{"compound": "cubic TiSrO3", "system": "under uniaxial strain of -1.5% in the [001] direction", "method": "PBEsol", "energy difference ΔE with respect to the unstrained lattice [meV atom⁻¹]": 2.771, "uniaxial stress (tension positive) [GPa]": -4.850}
{"compound": "CdZn2S3", "space_group": "P3m1", "system": "-1.6% biaxial strain in the (0001) plane", "method": "PET-OMat-S (machine-learned potential)", "energy difference ΔE with respect to the unstrained lattice [meV atom⁻¹]": 4.127, "mean in-plane normal stress in the tension-positive convention [GPa]": -1.935}
{"compound": "Co2Ni3Cu2", "space_group": "Cm", "system": "+1.6% uniaxial strain along [001], other dimensions held", "method": "PET-OMat-S (machine-learned potential)", "energy difference ΔE with respect to the unstrained lattice [meV atom⁻¹]": 2.215, "uniaxial stress (tension positive) [GPa]": 3.953}
{"compound": "orthorhombic NbTiO4", "space_group": "Cmmm, #65", "system": "(001) in-plane biaxial strain of +3%, no out-of-plane cell relaxation", "method": "SevenNet-0 (machine-learned potential)", "energy difference ΔE with respect to the unstrained lattice [meV atom⁻¹]": 26.77, "mean in-plane normal stress in the tension-positive convention [GPa]": 11.23}
{"compound": "trigonal SnHfS4", "space_group": "P-3m1, #164", "system": "under uniaxial strain of +1.6% in the [11-20] direction", "method": "r2SCAN+D3(BJ)", "energy difference ΔE with respect to the unstrained lattice [meV atom⁻¹]": 2.293, "uniaxial stress (tension positive) [GPa]": 2.080}
{"compound": "4H-SiC", "space_group": "P63mc", "system": "-0.75% biaxial strain in the (0001) plane", "method": "LDA", "energy difference ΔE with respect to the unstrained lattice [meV atom⁻¹]": 2.418, "mean in-plane normal stress in the tension-positive convention [GPa]": -4.777}
{"compound": "trigonal In6PAs4Sb", "space_group": "P3m1, #156", "system": "under uniaxial strain of +2.4% in the [0001] direction", "method": "GFN1-xTB (tight binding)", "energy difference ΔE with respect to the unstrained lattice [meV atom⁻¹]": 2.948, "uniaxial stress (tension positive) [GPa]": 1.406}
{"compound": "trigonal ordered Ge0.75Si0.25", "space_group": "P3m1, #156", "system": "under uniaxial strain of -1.2% in the [1-100] direction", "method": "PET-OMAD-S (machine-learned potential)", "energy difference ΔE with respect to the unstrained lattice [meV atom⁻¹]": 1.110, "uniaxial stress (tension positive) [GPa]": -1.363}
{"compound": "monoclinic ordered CdS0.125Se0.875", "space_group": "Pm, #6", "system": "under +3% shear between [100] and [010]", "method": "MACE-MPA-0 (machine-learned potential)", "energy difference ΔE with respect to the unstrained lattice [meV atom⁻¹]": 1.004, "shearing stress [GPa]": 0.361}
{"compound": "monoclinic ordered Sn0.125Si0.375Ge0.5", "space_group": "Cm, #8", "system": "biaxially strained by -0.75% in the (100) plane", "method": "PET-OMat-S (machine-learned potential)", "energy difference ΔE with respect to the unstrained lattice [meV atom⁻¹]": 1.316, "mean in-plane normal stress in the tension-positive convention [GPa]": -1.178}
{"compound": "orthorhombic Sn2MoNbS8", "space_group": "Pmm2, #25", "system": "biaxially strained by +2.25% in the (010) plane", "method": "optB88-vdW", "remark": "doubtful: it includes the strain energy of another functional's geometry", "energy difference ΔE with respect to the unstrained lattice [meV atom⁻¹]": -5.267}
{"compound": "trigonal Mo2WN3", "space_group": "P-3m1, #164", "system": "(0001) in-plane biaxial strain of +3%, no out-of-plane cell relaxation", "method": "PET-OMAD-S (machine-learned potential)", "energy difference ΔE with respect to the unstrained lattice [meV atom⁻¹]": 40.06, "mean in-plane normal stress in the tension-positive convention [GPa]": 20.29}